First-principles data

At the r2SCAN level, Al₆AuSi₄Tb₂ (R3̄m, No. 166) shows an unscreened Drude plasma frequency ħω_p of 4.14 eV, a minimum Drude plasma frequency over polarization directions of 1.45 eV, a position of the lowest plasmon resonance of 15.65 eV, a total solar absorptance of an opaque surface of 48 %, a visible transmittance T_vis at a film thickness of 10 nm of 24 % and a width of the hyperbolic frequency range of 0.42 eV.